Simulation summary

Compound  Space group  Method  Remark  Formation energy per atom [eV atom⁻¹]
Sr<sub>3</sub>ZnBi<sub>2</sub>O<sub>9</sub>  #164  LDA  doubtful: it includes the strain energy of another functional's geometry  -2.13